Calculated properties

Q: What does r2SCAN+rVV10 give for Mg(NH3)2Cl2 (C2/m)?
A: The hole mass 5° off the bc-plane normal is 0.72 m_e, the mh* (∥ b) is 2.4 m_e and the hole mass 5° off the c-axis is 2.7 m_e.

Q: What does r2SCAN+rVV10 give for ScInCl6 (C2)?
A: The hole effective mass along a direction 13° from [101] is 1.3 m_e, the hole effective mass along a direction 12° from [10−1] is 5.3 m_e and the mh* (∥ b) is 11 m_e.

Task: estimate the r2SCAN result for InCrO4Cl (C2/m, monoclinic).
Answer: mh* (∥ b) 1.7 m_e, effective hole mass along a direction 2° from the a axis 4.5 m_e and hole effective mass at 2° from the c* axis 17 m_e

Task: estimate the r2SCAN+rVV10 result for BaMn2Se3 (Cmcm, orthorhombic).
Answer: mh* along c 0.32 m_e and hole mass along the a-axis 9.1 m_e

Q: What does r2SCAN give for BaMg2Ti2O7 (Imm2)?
A: The mh* along c is 1.1 m_e and the hole mass along the a-axis is 1.4 m_e.

Task: estimate the r2SCAN+U+rVV10 result for Li4VI6F (Cm, monoclinic).
Answer: mh* (∥ b) 1.1 m_e, mh* along c 1.5 m_e and hole effective mass perpendicular to the bc plane 4.1 m_e

Task: estimate the r2SCAN result for Ca2La3Sb3O14 (R-3m).
Answer: hole effective mass mh* in the (001) plane 3.0 m_e and mh* along c 7.4 m_e

Q: What does r2SCAN+rVV10 give for KGdTeSe (R3m, rhombohedral)?
A: The hole effective mass mh* in the (001) plane is 0.51 m_e and the mh* along c is 3.4 m_e.